Calculated properties

TASK predicts that the oxygen vacancy near the interface of nitridation-treated SiO2 on the polar surfaces of 4H-SiC (nitrided SiO2/4H-SiC(0001) interface 1 (Si face), 3.9 Å into the a-SiO2, site coordinated by 2 Si) (remark: one site in one model; a metastable level in HSE06; not converged with the cell's size; the same calculation in HSE06 missed its lab check) has a (+2/+1) charge transition level above the VBM of 4H-SiC of 0.45 eV.